PBEsol run on Al8Mn4Zr (No. 139) finished: enthalpy of formation = -0.36 eV atom⁻¹
PBEsol run on ferroelectric LiNbO3 (R3c), Ti substituting for Nb, 1 in 8 finished: computed widest band gap in the vicinity of the Fermi level = 3.307 eV, computed HOMO-LUMO gap = 0.000 eV; vs measured: undoped LiNbO3 (trigonal, R3c): band gap 4.2 eV (single crystal)